DFT results

Q: What does LAK on r2SCAN geometries give for a Ga atom (bonded to 5 O; 3.77 Å from the defect) at an O vacancy holding one H (charge -1; as H on metal; the missing O was bonded to 4 In; nearest metals Ga at 1.7 Å, In at 1.7 Å, In at 1.8 Å, In at 3.2 Å and Zn at 3.6 Å) in amorphous 4:1:1 indium-gallium-zinc oxide (remark: such values missed their lab check; a learned potential made the glass; it may ionize in a larger cell; metals trap two of the electrons, and in HSE06 such forms are almost never as stable as charge +1)?
A: The quadrupole coupling C_Q of ⁷¹Ga is -15.1 MHz.

Task: estimate the DLPNO-CCSD(T)/CBS//B3LYP-D4 plus ωB97M-V/SMD solvation result for the process Cl2 + SiH2(SiH3)2 → HCl + SiHCl(SiH3)2 in the aqueous phase (1 mol dm⁻³ in pure water, undissociated forms, no explicit solvent) (remark: checked against only a few measurements).
Answer: Gibbs energy of reaction at 25 °C -270.3 kJ/mol

Task: estimate the transition-state theory on ωB97M(2)//ωB97M-V result for the gas-phase reaction Se(NMe2)2 + NH3 → Se(NH2)(NMe2) + HNMe2 (remark: not checked against measurements; the barrier from the reactants' complex may be much higher).
Answer: log10 of the rate per molecule in s⁻¹ under 100 Pa of the co-reactant (200 °C) -13.6, log10 of the rate per molecule in s⁻¹ under 100 Pa of the co-reactant (300 °C) -10.9 and log10 of the rate per molecule in s⁻¹ under 100 Pa of the co-reactant (400 °C) -8.9

Task: estimate the PBEsol on r2SCAN+rVV10 geometries result for TiO2 with a rutile-type crystal structure (film orientation: (001), biaxial strain: +0.5%, SG: I212121, axes: ideal rutile cell, a ≤ b) (remark: not checked against measurements; its symmetry isn't settled).
Answer: mean Born effective charge of Ti along a 6.21 e, mean Born effective charge of Ti along b 6.21 e, mean Born effective charge of Ti along c 7.67 e, mean Born effective charge of O along a -3.10 e, mean Born effective charge of O along b -3.10 e and mean Born effective charge of O along c -3.84 e

Q: What does LDA on r2SCAN+rVV10 geometries give for a free-standing (111) film of 2 cation layers cut from polar orthorhombic (Pca21) ZrO2 (polar axis c, with 4 H2O taken up on each face and 1 × (H⁺ taken off on the positive face and H⁺ added on the negative face) per 46 Å² cell) (remark: not checked against measurements; some molecules are loosely bound and turn easily; sensitive to the arrangement of H)?
A: The vacuum level at the polarization's positive face minus that at its negative face is 0.63 eV.

Task: estimate the optB88-vdW//r2SCAN+rVV10 result for HfCl4 adsorbed on a full inhibitor layer of 3-hexyne (bound by hexyne → C6H9* + ½ H2; 3.3 per nm²), less one molecule per cell, on clean Mo(110) (A = 1.54 nm² per cell) (remark: not checked against measurements; it binds more strongly between the inhibitors).
Answer: molecular adsorption energy (negative if bound) -0.65 eV

Task: estimate the ωB97M-V//r2SCAN+rVV10 result for the etch step (*Si)SiH3 + HCl(g) → *SiH + SiH3Cl(g) (HCl breaking the last Si-Si back bond) on Si(111):H with one H per top Si (surface area of 1.15 nm² per cell) (remark: not checked against measurements).
Answer: adsorption energy before reaction (negative if bound) -0.14 eV, reaction energy (from the separated reactants to the separated products) -0.62 eV, reaction energy (from the separated reactants to the adsorbed products, before desorption) -0.83 eV and desorption energy of the gaseous product 0.21 eV

Task: estimate the DFT (r2SCAN) result for an O atom (bonded to 1 In, 1 Ga and 1 Zn; 2.93 Å from the defect) at interstitial H (charge -1; as H on metal; nearest metals Ga at 1.7 Å, Zn at 1.8 Å, Ga at 2.9 Å, Zn at 2.9 Å and Ga at 3.2 Å) in amorphous InGaZnO4 (remark: not checked against measurements; a learned potential made the glass; usually not the lowest form at this charge; without the cell's charged background, about 0.2 eV higher per unit of positive charge; with the core hole its sign may differ).
Answer: initial-state O 1s binding-energy shift (relative to its element's mean in the defect-free film) -0.36 eV and initial-state O 1s binding-energy shift (relative to the same atom without the defect) -0.04 eV

Q: What does RPBE on r2SCAN geometries give for a vacancy of Ti in amorphous TiB2 (mean over sites) (remark: not checked against measurements; a learned potential made the glass; sites were chosen for an easy hop of the host's atom)?
A: The barrier for a neighbouring Ti atom to hop in is 1.67 eV.

Task: estimate the DFT (r2SCAN) result for a Ga atom (bonded to 4 O; 3.32 Å from the defect) at an O vacancy holding one H (charge +1; as H on metal; the missing O was bonded to 1 In, 1 Ga and 2 Zn; nearest metals Zn at 1.6 Å, In at 2.0 Å, Ga at 2.5 Å, Zn at 3.1 Å and Zn at 3.3 Å) in amorphous 1:1:2 indium-gallium-zinc oxide (remark: not checked against measurements; a learned potential made the glass; includes a lasting rearrangement of the glass; without the cell's charged background, about 0.2 eV higher per unit of positive charge; with the core hole its sign may differ).
Answer: initial-state Ga 1s binding-energy shift (relative to its element's mean in the defect-free film) 0.41 eV and initial-state Ga 1s binding-energy shift (relative to the same atom without the defect) 0.10 eV

Q: What does HSE06-D3//r2SCAN+rVV10 give for PCl3 adsorbed on amorphous SiO2 with 4.1 OH per nm² (coverage 0.69 per nm², intact) (remark: the same calculation in r2SCAN+rVV10 missed its lab check; one small patch, and a learned potential made the glass; the surface is metastable, as it has a lower form)?
A: The adsorption energy (negative if bound) is -0.75 eV.

Task: estimate the rev-vdW-DF2//r2SCAN+rVV10 result for the etch step (*NH)(*O)SiF2 + HF(g) → (*O)SiF3···*NH2 (HF adding across the Si-N back bond; once the site has reacted with 1 HF) on amorphous Si2N2O surface bearing 1.7 NH2 groups, 3.4 OH groups and 3.4 NH groups per square nanometer (Si–F = 1.58/1.60 Å, Si–O = 1.62 Å and Si–N = 1.68 Å at the reacting Si before the step, 1.18 nm² supercell) (remark: not checked against measurements; one patch of a glass that a learned potential made; one site of one small amorphous model; the surface is metastable, as it has a lower form).
Answer: adsorption energy before reaction (negative if bound) -0.78 eV and reaction energy (from the separated reactants to the product, at the best site found) -0.48 eV

Task: estimate the PBE0-D3(BJ)//ωB97X-D3(BJ) result for the gas-phase dissociative ionization e⁻ + PHCl → PCl⁺ + H + 2 e⁻ (remark: not checked against measurements).
Answer: thermochemical threshold energy at 0 K 12.23 eV

Task: estimate the rev-vdW-DF2 on r2SCAN+rVV10 geometries result for the reaction Hf-O + H2 → Hf-H + H-O of one molecule with one Hf-O bond in amorphous HfSiO4 (at one 2.07 Å bond picked as typical, with the attacked Hf bonded to 6 O, and the leaving O to 1 Si and 2 Hf at angles of 100° and 141° to the bond) (remark: the same calculation in r2SCAN+rVV10 missed its lab check on reaction energies; a learned potential made the glass; other bonds change too; the search is unsure in glasses with a metal; the attacked bond doesn't fully break).
Answer: reaction energy (from the free gas and the empty glass, negative if favourable) 1.46 eV

Task: estimate the ωB97M-V//ωB97X-D3(BJ) result for the gas-phase dissociative ionization e⁻ + SiBr(NMe2) → Si(NMe2) + Br⁺ + 2 e⁻ (remark: not checked against measurements).
Answer: thermochemical threshold energy at 0 K 15.54 eV

Task: estimate the rev-vdW-DF2 result for the reaction Co(Cp)* → Co(cyclo[CCHCHCHCH])* + H* on Al/Co-terminated CoAl(110) (remark: this method missed its lab check).
Answer: activation barrier from the adsorbed reactant 1.04 eV